r2SCAN+rVV10 predicts that an N atom (bonded to 3 F, and to Ni of the surface) of intact adsorbed NF3 on clean NiSi(010) surface (indexed in Pnma with b as the shortest axis) (surface coverage 0.89 nm⁻²) (remark: the thin slab distorts; the surface is metastable, as it has a lower form; at best metastable, as a reacted form is lower) has a N-F bond length (min) of 1.38 angstrom, a maximum N–F bond length of 1.39 angstrom, an interatomic distance of the N-Ni bond (adsorbate to substrate) of 2.04 angstrom and a vertical distance above the highest heavy atom of the adsorbate-free surface of 2.2 angstrom.